[HISS] vacant O site with 2 hydrogen atoms introduced, located close to where amorphous Al2O3 meets the (001) face of bixbyite In2O3, 2.4 Å from interface 1, on the bixbyite In2O3 side (remark: one site in one model; a metastable level in HSE06; the passivant doesn't stay bonded at the defect; a nearby site is lower; a lower state of another sort isn't counted; its depth differs with its charge; the same calculation in HSE06 missed its lab check): ε(+4/+3) relative to the valence band maximum of bixbyite In2O3 = 3.23 eV